[harmonic transition-state theory on optB88-vdW//rev-vdW-DF2] MoO2F2(ads) → MoOF2(ads) + O(ads) on Mo(110) at a NH precoverage of 10.7 nm⁻², simulation cell of 1.12 nm² in the surface plane (remark: the same calculation in rev-vdW-DF2 missed its lab check on clean surfaces' barriers; the barrier may be too high, as the path starts above the reactants' lowest state; the saddle has no imaginary mode on a rigid slab; the layer rearranges into a higher form than its reference, and a lower one may exist; the saddle is mainly another motion than the bond's breaking; may be too fast, as any rise to the separated fragments isn't counted): decadic logarithm of the reactive sticking coefficient at 300 °C in the absence of blocking by the layer = 0.0
[harmonic transition-state theory on RPBE//rev-vdW-DF2] SiH3Cl* → SiH2Cl* + H* on Si-terminated C54-TiSi2(111) with preadsorbed CH3 at 10.3 nm⁻², simulation cell of 1.36 nm² in the surface plane (remark: the layer has a lower arrangement that the search missed; the surface itself rearranges; counts from the reactant's rearranged layer; the top may be too high, as its layer is in a higher form than the reactant's; may include a further rebuilding of the surface; the barrier may be too low, as DFT didn't follow the whole path): decadic logarithm of the reactive sticking coefficient at 300 °C in the absence of blocking by the layer = -32.3
[harmonic transition-state theory on r2SCAN+rVV10//rev-vdW-DF2] splitting of adsorbed Rh(acac)(CO)2 into Rh(CH3C(O)CHC(CH2)O)(CO)2* and H* on Rh(111) with a preadsorbed CH3 density of 6.4 per nm², 1.57 nm² cell, acac: acetylacetonate (remark: the same calculation in rev-vdW-DF2 missed its lab check on clean surfaces' barriers; the barrier may be too high, as the path starts above the reactants' lowest state; any barrier to entering the layer is left out; the slab's lower magnetic state isn't used; may be too fast, as any rise to the separated fragments isn't counted): decadic logarithm of the reactive sticking coefficient at 300 °C in the absence of blocking by the layer = 0.0
[harmonic transition-state theory on rev-vdW-DF2] the reaction Si2H6* → SiH3SiH2* + H* on Si-terminated NbSi2(10-12) precovered with 5.2 I per nm², 1.53 nm² cell (remark: this method missed its lab check on clean surfaces' barriers; the layer rearranges into a higher form than its reference, and a lower one may exist; any barrier to entering the layer is left out; no saddle, as the path falls straight to the products): decadic logarithm of the reactive sticking coefficient at 300 °C in the absence of blocking by the layer = -0.4
[harmonic transition-state theory on RPBE//rev-vdW-DF2] SiH3CH3* dissociation to CH3* and SiH3* on the Si-terminated CoSi2(111) surface at a precoverage of 5.4 Co nm⁻², simulation cell of 1.12 nm² in the surface plane (remark: only an estimate, as no saddle converged): log10 of the reactive sticking coefficient at 300 °C = -2.6
[harmonic transition-state theory on rev-vdW-DF2] reaction Si3H8* → SiH3SiH2* + SiH3* on Ru/Si-terminated CsCl-type RuSi(110) precovered with 3.1 PF3 per nm², simulation cell of 0.97 nm² in the surface plane (remark: this method missed its lab check on clean surfaces' barriers; the saddle has no imaginary mode on a rigid slab; the barrier may be too low, as DFT didn't follow the whole path): decadic logarithm of the reactive sticking coefficient at 300 °C in the absence of blocking by the layer = 0.0
[harmonic transition-state theory on r2SCAN+rVV10//rev-vdW-DF2] the reaction Ir(cod)(Cp)* → Ir(cyclo[CCHCHCHCH])(cod)* + H* on Ir(211) precovered with 7.7 O per nm², 1.82 nm² cell, cod: 1,5-cyclooctadiene (remark: the same calculation in rev-vdW-DF2 missed its lab check on clean surfaces' barriers; the barrier may be too low, as DFT didn't follow the whole path; any barrier to entering the layer is left out; may be too fast, as any rise to the separated fragments isn't counted): decadic logarithm of the reactive sticking coefficient at 300 °C in the absence of blocking by the layer = 0.0
[harmonic transition-state theory on rev-vdW-DF2] H loss from SiH4* to give SiH3* and H* on the Si-terminated (112) facet of tetragonal-phase WSi2 already carrying 14.5 O adatoms per nm², simulation cell of 1.24 nm² in the surface plane (remark: this method missed its lab check on clean surfaces' barriers; the layer has a lower arrangement that the search missed; the barrier may be too high, as the path starts above the reactants' lowest state; the surface itself rearranges; the layer rearranges into a higher form than its reference, and a lower one may exist; may include a further rebuilding of the surface): decadic logarithm of the reactive sticking coefficient at 300 °C in the absence of blocking by the layer = -19.1
[harmonic transition-state theory on RPBE//rev-vdW-DF2] the reaction HCOOH* → HCOO* + H* on Ru(0001) precovered with 3.1 Me-amd per nm², 1.59 nm² cell, Me-amd: N,N'-dimethylacetamidinate (remark: any barrier to entering the layer is left out): decadic logarithm of the reactive sticking coefficient at 300 °C in the absence of blocking by the layer = -12.8
[harmonic transition-state theory on RPBE//rev-vdW-DF2] reaction SiH3N(CH3)2* → SiH2N(CH3)2* + H* on Si-terminated PtSi(011) (axes b < a < c) precovered with 3.8 PF3 per nm², simulation cell of 1.58 nm² in the surface plane (remark: counts from the reactant's rearranged layer; any barrier to entering the layer is left out; may be too fast, as any rise to the separated fragments isn't counted): decadic logarithm of the reactive sticking coefficient at 300 °C in the absence of blocking by the layer = -17.9
[harmonic transition-state theory on RPBE//rev-vdW-DF2] H loss from adsorbed SiH3N(CH3)2 to give SiH2N(CH3)2* and H* on Ni/Si-terminated NiSi(111) with 7.8 atoms/nm² of predeposited Ni, simulation cell of 1.16 nm² in the surface plane (remark: may be too fast, as any rise to the separated fragments isn't counted): log10 of the reactive sticking coefficient at 300 °C = 0.0
[harmonic transition-state theory on rev-vdW-DF2] reaction H2* → 2 H* on Si-terminated Mo3Si(110) precovered with 17.7 H per nm², simulation cell of 1.35 nm² in the surface plane (remark: this method missed its lab check on clean surfaces' barriers; the layer rearranges into a higher form than its reference, and a lower one may exist; the search may have missed a lower arrangement of the layer): decadic logarithm of the reactive sticking coefficient at 300 °C in the absence of blocking by the layer = -4.8